Simulation summary

According to PBEsol+D3(BJ), a 2D sheet of rhombohedral boron monoselenide in R3m (1 monolayer) (remark: doubtful) has a mean electron effective mass of 0.42 m_e.

According to GGA-PBEsol, Cu substituting for Ag (8-fold site) in SrAg4Zn in P-6m2 (1 in 24) has a density of states within about 0.4 eV of the Fermi level of 0.403 states/eV per atom.

At the r²SCAN level, orthorhombic Mn4Ga4Al3In in Imm2 shows a net magnetic moment of 0.72 μB/atom.

According to r2SCAN+SOC, an Al substitutional on Si (Al_Si) in monoclinic Sc4SiAsS2 in P2/m (1 out of 4) has a substitution energy of 1.81 eV.